First-principles data

compound & symmetry & system & theory & remark & result \\
\hline
W₄Se₇S & No. 160 & 2D form, 2-layer stack & PBE+D3(BJ) & - & direction-averaged hole mass m_h (harmonic mean) 1.136 m0 \\
MgCdZnO₃ & No. 8 & - & DFT-r2SCAN & doubtful & direction-averaged hole mass m_h (harmonic mean) 0.774 m0 \\
SnPtS₄ & No. 12 & 2D form, 4-layer stack & PBE+D3(BJ) & doubtful & direction-averaged hole mass m_h (harmonic mean) 0.411 m0 \\
InGaSeTe & Cm & sheet, 2 layers & GLLB-SC & - & direction-averaged hole mass m_h (harmonic mean) 1.699 m0 \\
KCrSbAsS₇ & No. 1 & - & DFT-PBEsol & - & direction-averaged hole mass m_h (harmonic mean) 1.627 m0; highest spin moment of any atom 2.620 μB \\
Hf₃SeS₅ & No. 157 & - & GLLB-SC & - & direction-averaged hole mass m_h (harmonic mean) 0.638 m0 \\
In₂SnSiO₇ & No. 8 & - & DFT-PBEsol & doubtful & direction-averaged hole mass m_h (harmonic mean) 2.198 m0 \\
InAl3O6 & R3 & - & PBE+D3(BJ) & - & direction-averaged hole mass m_h (harmonic mean) 2.132 m0 \\
GaAl₂In₂Sb₅ & No. 8 & - & PBE+D4 & - & direction-averaged hole mass m_h (harmonic mean) 0.067 m0; mixing enthalpy with respect to Imm2 GaAl₄Sb₅ and Imm2 GaIn₄Sb₅ 3.204 meV per atom \\
tantalum pentoxide & No. 55 & - & DFT-PBE & doubtful & direction-averaged hole mass m_h (harmonic mean) 5.249 m0 \\
Li₂TaNbO₆ & No. 107 & - & DFT-PBE & doubtful & direction-averaged hole mass m_h (harmonic mean) 1.669 m0 \\
3R-MoS2 & R3m & sheet, 1 layer & LDA (VWN) & - & direction-averaged hole mass m_h (harmonic mean) 0.566 m0 \\
Ga₂Al₂PN₃ & No. 42 & - & optB88-vdW & - & direction-averaged hole mass m_h (harmonic mean) 0.680 m0 \\
Ba₂SrCaTi₄O₁₂ & No. 139 & - & DFT-PBEsol & doubtful & direction-averaged hole mass m_h (harmonic mean) 1.093 m0 \\
CaMgGe4O10 & P1 & - & DFT-r2SCAN & doubtful & direction-averaged hole mass m_h (harmonic mean) 4.167 m0 \\
In2Ga3As5 & C2 & - & DFT-r2SCAN & - & direction-averaged hole mass m_h (harmonic mean) 0.082 m0 \\
Ti₃F₆Br₄Cl₂ & No. 12 & - & PBE+D3(BJ) & - & direction-averaged hole mass m_h (harmonic mean) 1.510 m0; frequency of the highest optical mode at Γ in the computed cell 586.2 1/cm \\
Rb₂CaSnCl₅Br & No. 38 & - & DFT-PBE & - & direction-averaged hole mass m_h (harmonic mean) 0.444 m0 \\
Y₂ScInN₄ & No. 8 & - & DFT-PBE & - & direction-averaged hole mass m_h (harmonic mean) 0.565 m0; G_H 93.98 GPa; Hill-averaged Young's modulus 235.2 GPa \\
Al₄As₃P & No. 215 & - & WC & - & direction-averaged hole mass m_h (harmonic mean) 0.257 m0 \\
WTeMo₂O₁₂ & No. 8 & - & LAK & doubtful & direction-averaged hole mass m_h (harmonic mean) 1.576 m0 \\
Na3Li3Cl4I2 & P2/m & - & DFT-PBEsol & - & direction-averaged hole mass m_h (harmonic mean) 0.621 m0; G_H 14.35 GPa; Hill-averaged Young's modulus 36.34 GPa \\
MgCdCl4 & C2/m & - & PBE+D3(BJ) & - & direction-averaged hole mass m_h (harmonic mean) 1.496 m0; G_H 11.38 GPa; Hill-averaged Young's modulus 29.14 GPa; ν_VRH 0.280 \\
In₄Te₂SeS & No. 8 & - & PBEsol+D3 & doubtful: the gap is so narrow that the bands may be inverted & direction-averaged hole mass m_h (harmonic mean) 0.158 m0 \\
Mg₂SnGeO₆ & No. 146 & - & DFT-r2SCAN & doubtful & direction-averaged hole mass m_h (harmonic mean) 1.874 m0 \\
AlInO₃ & No. 161 & - & DFT-r2SCAN & - & direction-averaged hole mass m_h (harmonic mean) 2.822 m0 \\
LaBiO2I2 & P4mm & - & r2SCAN+rVV10 & - & direction-averaged hole mass m_h (harmonic mean) 0.741 m0; G_H 18.71 GPa; Hill-averaged Young's modulus 47.43 GPa; C11 106.9 GPa; C12 33.22 GPa \\
WMoS₄ & No. 8 & - & r2SCAN+D3(BJ) & - & direction-averaged hole mass m_h (harmonic mean) 0.682 m0 \\
Cd₃ZnTe₃Se & No. 160 & - & DFT-PBEsol & - & direction-averaged hole mass m_h (harmonic mean) 0.171 m0; G_H 14.73 GPa; Hill-averaged Young's modulus 40.03 GPa; frequency of the highest optical mode at Γ in the computed cell 198.4 1/cm; mixing enthalpy with respect to P4̄3m Cd₃ZnSe₄ and P4̄3m Cd₃ZnTe₄ 10.75 meV per atom; ν_VRH 0.358 \\
3R-gallium selenide & - & 2D form, 3-layer stack & r2SCAN+D4 & - & direction-averaged hole mass m_h (harmonic mean) 4.442 m0 \\
2H-tin disulfide & - & 2D form, 1 monolayer & r2SCAN+D3(BJ) & - & direction-averaged hole mass m_h (harmonic mean) 0.453 m0 \\
Mg₆S₂Se₃Te & No. 6 & - & DFT-r2SCAN & - & direction-averaged hole mass m_h (harmonic mean) 0.586 m0 \\